{"compound": "TiVGe", "space_group": "No. 139", "method": "r²SCAN+D3(BJ)", "mean atomic volume [A^3/atom]": 14.7}
{"compound": "CaPd2Ga3", "space_group": "P6/mmm", "system": "neutral Pd vacancy, 36-atom cell", "method": "DFT (r2SCAN)", "avg. 1NN radial relaxation around the defect (+ outward, − inward) [Å]": -0.047, "displacement d_max of the most displaced host atom [Å]": 0.104}
{"compound": "Hf3Cu4Si2", "space_group": "No. 189", "system": "cobalt incorporated on the copper sublattice (Co_Cu) (12-fold site), 1 in every 12 substituted", "method": "hybrid DFT (HSE06)", "near-Fermi-level density of states (DOS, window half-width ≈ 0.4 eV) [states/eV per atom]": 0.273}
{"compound": "zinc-blende InSb", "method": "r²SCAN0", "remark": "doubtful: differences from other cells or methods may come from unequal k-meshes, smearings or other settings", "calculated max. energy gap near EF [eV]": 1.550, "calculated HOMO-LUMO gap [eV]": 1.550, "experiment": "band gap 0.17 eV (sphalerite, 300 K, direct)"}